Computed values

DFT-PBE predicts that SrNaIn2 (space group Fm-3m) (-2.4% uniaxial strain along [110]) has a crystallographic density D_x of 4.633 g/cm^3, an avg. NN distance r_NN of 3.391 Å, a minimum first-shell distance around In of 3.385 Å, a distance from In to its farthest first-shell neighbor of 3.436 Å and a mean transverse strain ε_trans of 1.040 %.

DFT (LDA) predicts that HfSi2N4 (space group Pm) (-2% uniaxial strain along [010]) has an energy difference ΔE with respect to the unstrained lattice of 5.379 meV per atom and a longitudinal stress in uniaxial tension (+) or compression (−) of -7.237 GPa.